Computed values

PBEsol ΔSCF on r2SCAN geometries predicts that a gold interstitial defect in baddeleyite-type HfO2 (charge +1, atom: Au with 6 O at 2.07 to 2.60 Å and 4 Hf at 2.65 to 2.83 Å, part of the defect) (remark: such values missed their lab check, which had only other elements; the frozen core may make Au's shifts too large) has an Au 4f XPS chemical shift vs. Au on the Hf site (q = -3) of 1.73 eV.